CsZn2BO3Cl2 (R32, rhombohedral), -1% biaxial strain in the (0001) plane | HSE | calculated minimum direct band gap 5.963 eV | E(ε) − E(0) 1.446 meV per atom | direction-averaged in-plane stress σ_ip (positive for tension) -0.986 GPa
InAsS3Se (P1, triclinic) | r²SCAN | calculated minimum direct band gap 2.275 eV
ilmenite-type zinc metasilicate, at 2.5 GPa | HSE | calculated minimum direct band gap 6.342 eV
Pb3O4 (Pbam), -1.5% biaxial strain in the (100) plane | M06-SX | calculated minimum direct band gap 2.603 eV